At the PBE+D3(BJ) level, BiNaSSe (space group Pmn2₁, #31) (remark: doubtful: it includes the strain energy of another functional's geometry) shows a formation energy of -0.7 eV per atom. According to LDA, an atomically thin sheet of NbFeO₂Se₂ (space group P2/m, #10) (2 layers) has a density of states within about 0.2 eV of the Fermi level of 0.678 states/eV per atom, a spin polarisation near the Fermi level of -37.59 % and a largest spin moment on one atom of 2.704 μB. According to SCAN, Hf2Zr4CN5 (space group C2/m) has a density of states within about 0.4 eV of the Fermi level of 0.286 states/eV per atom. At the rev-vdW-DF2 level, MnP₂GeSe₆ (space group C2, #5) shows a formation energy of -0.2 eV per atom.